First-principles data

Compound & Space group & Case & Method & Average distance between As and its 6 nearest neighbours [Å] \\
\hline
Mo$_2$AsP & Pmm2 & 1 + 1 superlattice & DFT (r2SCAN) & 2.548 \\